Formula; Symmetry; Case; Method; Remark; Result
Co2In3; P-3m1; neutral Co vacancy, 30-atom cell; r²SCAN; doubtful: the cells may differ in a second way, such as a distortion that only some of them made, so their differences needn't come from the stated change; largest shift of a host atom 0.150 Å
Pt3Al; P4/mbm; -; rev-vdW-DF2; -; density of states within about 0.4 eV of the Fermi level 0.539 states/eV per atom
Au1 Sn2 (001); C2/c, #15; 10.7 Å film; r²SCAN; -; work function 4.35 eV
Ge4 La2 Rh1 Ru3; P-4m2, #115; neutral La self-interstitial, 30-atom cell; r²SCAN; -; density of states within about 0.4 eV of the Fermi level 0.428 states/eV per atom